DFT results

Formula & Case & Functional & Remark & Result \\
\hline
amorphous SiO2 with 4.1 OH/nm² & MoCl5 adsorbed on a full inhibitor layer of octylphosphonic acid (bound by OctPO3H2 + OH* → PC8H18O3* + H2O; 4.1 per nm²), less one molecule per cell,, 1.45 nm² supercell & HSE06-D3(BJ)//r2SCAN+rVV10 & not checked against measurements; one patch of a glass that a learned potential made; the reference layer relaxed to a lower form; the slab has a lower form & adsorption energy for molecular (undissociated) adsorption, negative if favorable -0.87 eV \\
clean W(110) & reaction Mo(cht)(CO)3 → C10H7MoO3* + H* (by C-H scission; Mo(cht)(CO)3 = tricarbonyl(cycloheptatriene)molybdenum) at a full inhibitor layer of butylphosphonic acid (bound by BuPO3H2 → PC4H10O3* + ½ H2; 5.4 per nm²), 1.48 nm² supercell & optB88-vdW//r2SCAN+rVV10 & not checked against measurements; a surface atom is drawn up, over an unknown barrier; from a constrained structure, not a true saddle; the inhibitors move aside, over an unknown barrier & saddle-point energy relative to the isolated reactants 8.87 eV; activation barrier from the adsorbed state 9.68 eV; shift of the transition-state energy by the inhibitor, inhibited less uninhibited surface, each at its best site 13.58 eV \\
amorphous HfO2 with 6.7 OH/nm² & reaction [C8H17O3P]H* + Hf(NMe2)4 → [C8H17O3P]Hf(NMe2)3* + HNMe2 (Hf(NMe2)4 = tetrakis(dimethylamido)hafnium) at a full inhibitor layer of octylphosphonic acid (bound by OctPO3H2 + OH* → PC8H17O3* + H* + H2O; 5.0 per nm²), less one molecule per cell,, 1.19 nm² periodic slab, gas held at 10 Pa & transition-state theory on rev-vdW-DF2//r2SCAN+rVV10 & not checked against measurements; from a constrained structure, not a true saddle; one patch of a glass that a learned potential made; the reference layer relaxed to a lower form; with estimated vibrations & lg(k/s⁻¹) for the reaction starting from the adsorbed state, 250 °C -39.8 \\
pristine TiN(100) & reaction Mo(CO)6 → Mo(CO)5* + CO* at a full inhibitor layer of butylamine (bound by BuNH2 → C4H10N* + ½ H2; 5.6 per nm²), 1.78 nm² supercell & optB88-vdW//r2SCAN+rVV10 & not checked against measurements; from a constrained structure, not a true saddle & saddle-point energy relative to the isolated reactants 3.76 eV; shift of the transition-state energy by the inhibitor, inhibited less uninhibited surface, each at its best site 4.58 eV \\
bare Cu(111) & bis(ethylcyclopentadienyl)ruthenium adsorbed on a full inhibitor layer of butanoic acid (bound by nPrCOOH → C4H7O2* + ½ H2; 6.1 per nm²), less one molecule per cell,, 1.48 nm² cell & transition-state theory on optB88-vdW//r2SCAN+rVV10 & not checked against measurements; the inhibitors move aside, over an unknown barrier; with estimated vibrations & log10 of the rate coefficient for molecular desorption in s⁻¹ at 150 °C 10.6; log10 of the rate coefficient for molecular desorption in s⁻¹ at 250 °C 12.1; log10 of the rate coefficient for molecular desorption in s⁻¹ at 350 °C 13.1 \\
clean Ru(0001) & reaction RuCpEt(CO)2 → Ru(C5H5)Et(CO)* + CO* (RuCpEt(CO)2 = dicarbonyl(cyclopentadienyl)(ethyl)ruthenium) at a full inhibitor layer of acetylacetone (enol) (bound by Hacac → C5H7O2* + ½ H2; 2.5 per nm²), less one molecule per cell,, 1.57 nm² periodic slab, gas held at 10 Pa & transition-state theory on r2SCAN+rVV10 & not checked against measurements; from a constrained structure, not a true saddle; the top may be a constrained point on the way into the layer; with estimated vibrations & lg(k/s⁻¹) for the reaction starting from the adsorbed state, 250 °C 7.2 \\
clean Mo(110) & reaction MoO2Cl2 → MoO2Cl* + Cl* at a full inhibitor layer of hexanethiol (bound by HexSH → C6H13S* + ½ H2; 5.9 per nm²), less one molecule per cell,, 1.54 nm² supercell & r2SCAN+rVV10 & the inhibitors move aside, over an unknown barrier; the reference layer relaxed to a lower form & qB(reacting Cl, TS) from Bader charge analysis -0.65 e \\